Calculated properties

At the PET-OMAD-S (machine-learned potential) level, Mo2 Nb3 Ru1 [Cmmm, no. 65] (-1.5% equibiaxial strain in (001)) shows a mean atomic volume of 15.7 Å^3/atom.